Simulation summary

NiZrGe(001) (space group Pnma, #62), 7.3 Å slab by DFT (r2SCAN) => work function 3.45 eV
CuY2Se(100) (space group Cmcm, #63), 3.9 Å slab by DFT (LDA) => work function 3.12 eV